When a Pt3Co4Rh(010) slab [C2/m] (5.3 Å film) is calculated with WC, the density of states within about 0.2 eV of the Fermi level is 1.343 states/eV per atom, the spin polarisation near the Fermi level is -57.72 % and the largest spin moment on one atom is 2.099 μB.
When a (110) film of MgNi2Ga (about 8 Å thick, with Sn for the outermost Ga) is calculated with DFT (LDA), the density of states within about 0.2 eV of the Fermi level is 0.601 states/eV per atom.
We ran r2SCAN+D3(BJ) on an atomically thin sheet of GeSeTe [Pmm2] (3 layers) and found that its density of states within about 0.2 eV of the Fermi level is 0.262 states/eV per atom.
We ran DFT-HSE06 on an Al4CuCo3(110) slab [P4/mmm] (10.0 Å film) and found that its density of states within about 0.2 eV of the Fermi level is 0.265 states/eV per atom.
We ran DFT-r2SCAN on the (11-20) surface of ScPdSi [P-6m2] (4.2 Å film) and found that its density of states within about 0.2 eV of the Fermi level is 0.604 states/eV per atom.
We ran DFT-HSE06 on a (10-10) film of TaCrGe (about 12 Å thick (on the ordered crystal's own axes), with Zr for the outermost Ta) and found that its density of states within about 0.2 eV of the Fermi level is 0.332 states/eV per atom, its spin polarisation near the Fermi level is -26.58 % and its largest spin moment on one atom is 2.936 μB.
When a Ga4Ba9(101) slab [I4/m] (10.4 Å film) is calculated with HISS, the density of states within about 0.2 eV of the Fermi level is 0.696 states/eV per atom.
We ran DFT-HSE06 on a Ru3Nb2Ti(101) slab [P4/mmm] (11.6 Å film) and found that its density of states within about 0.2 eV of the Fermi level is 0.427 states/eV per atom.
When a Nb2TiC2(110) slab [C2/c] (13.3 Å film) is calculated with DFT-HSE06, the density of states within about 0.2 eV of the Fermi level is 0.346 states/eV per atom.
We ran DFT-r2SCAN on the (100) surface of CaPdBi [Pnma] (11.1 Å film) (remark: doubtful: the cells may differ in a second way, such as a distortion that only some of them made, so their differences needn't come from the stated change) and found that its density of states within about 0.2 eV of the Fermi level is 0.458 states/eV per atom.
When a sheet of SnMoS3Se [C2/m] (2 layers) is calculated with v2-sregTM, the density of states within about 0.2 eV of the Fermi level is 0.382 states/eV per atom.
When BaMgAgGa [R3m] is calculated with TM, the density of states within about 0.2 eV of the Fermi level is 0.677 states/eV per atom and the mean Fermi velocity is 3.368 10⁵ m/s.
When a Zn2Ca3Sr4(010) slab [C2/m] (4.2 Å film) is calculated with WC (remark: doubtful), the density of states within about 0.2 eV of the Fermi level is 0.610 states/eV per atom.
We ran r2SCAN+SOC on Zr3SiN [Cmcm] and found that its density of states within about 0.2 eV of the Fermi level is 0.432 states/eV per atom.
We ran HISS on the (101) surface of Mg4ZnIn5 [P4/mmm] (9.4 Å film) and found that its density of states within about 0.2 eV of the Fermi level is 0.303 states/eV per atom.
We ran DFT-r2SCAN on a slab cut parallel to the (001) plane of NiSi (about 11 Å thick, with Ir for the outermost Ni) and found that its density of states within about 0.2 eV of the Fermi level is 0.336 states/eV per atom.
When InAgAu2Sb [P3m1] is calculated with DFT-r2SCAN, the density of states within about 0.2 eV of the Fermi level is 0.351 states/eV per atom.
We ran optB88-vdW on a PdNbSi(010) slab [Pnma] (9.4 Å film) and found that its density of states within about 0.2 eV of the Fermi level is 0.768 states/eV per atom.
When a NiNb4P(101) slab [P4/mcc] (5.8 Å film) is calculated with DFT-r2SCAN, the density of states within about 0.2 eV of the Fermi level is 1.089 states/eV per atom.
We ran vdW-DF-cx on CuNi4 [I4/m] and found that its density of states within about 0.2 eV of the Fermi level is 1.434 states/eV per atom, its spin polarisation near the Fermi level is -72.25 % and its largest spin moment on one atom is 0.514 μB.
When a Zn2Sc(10-10) slab [P63/mmc] (9.0 Å film) is calculated with DFT-HSE06, the density of states within about 0.2 eV of the Fermi level is 0.444 states/eV per atom.
We ran DFT (LDA) on a slab cut parallel to the (001) plane of AlW (about 11 Å thick, with Ga for the outermost Al) (remark: doubtful) and found that its density of states within about 0.2 eV of the Fermi level is 0.548 states/eV per atom.
We ran DFT-HSE06 on NiRu3Mo2 [P3m1] and found that its density of states within about 0.2 eV of the Fermi level is 0.787 states/eV per atom.
When an IrTaSi(001) slab [Pnma] (14.5 Å film) is calculated with HSE12s, the density of states within about 0.2 eV of the Fermi level is 0.475 states/eV per atom.
We ran DFT-PBEsol on MoRh2Zn [P4/mmm] and found that its density of states within about 0.2 eV of the Fermi level is 0.599 states/eV per atom, its mean Fermi velocity is 5.443 10⁵ m/s, its shear modulus (Hill average) is 116.4 GPa, its Young's modulus (Hill average) is 300.4 GPa, its elastic constant C11 is 428.2 GPa and its elastic constant C12 is 121.0 GPa.
When a L12 Ir3Ta(311) slab (5.9 Å film) is calculated with DFT (LDA), the density of states within about 0.2 eV of the Fermi level is 1.091 states/eV per atom.
When the (100) surface of Pt7Ga2Sn [I4/mmm] (8.1 Å film) is calculated with DFT-HSE06, the density of states within about 0.2 eV of the Fermi level is 0.300 states/eV per atom.
We ran N12 on MgSc2Ge2 [P4/mbm] and found that its density of states within about 0.2 eV of the Fermi level is 0.372 states/eV per atom.
When a Cu3Co(010) slab [C2/m] (4.9 Å film) is calculated with DFT-r2SCAN, the density of states within about 0.2 eV of the Fermi level is 0.490 states/eV per atom and the largest spin moment on one atom is 2.014 μB.
When an In3RuY3Ge2(10-10) slab [P-62m] (12.5 Å film) is calculated with MS0, the density of states within about 0.2 eV of the Fermi level is 0.508 states/eV per atom.
We ran HSE12s+SOC on a Zn2ZrSc(110) slab [Fm-3m] (4.7 Å film) (remark: doubtful) and found that its density of states within about 0.2 eV of the Fermi level is 0.812 states/eV per atom.
We ran DFT-HSE06 on a Ni3Pt(010) slab [C2/m] (3.9 Å film) (remark: doubtful: the cells may be in different spin or electronic states, so their differences needn't come from the stated change) and found that its density of states within about 0.2 eV of the Fermi level is 0.230 states/eV per atom, its spin polarisation near the Fermi level is 13.08 % and its largest spin moment on one atom is 1.286 μB.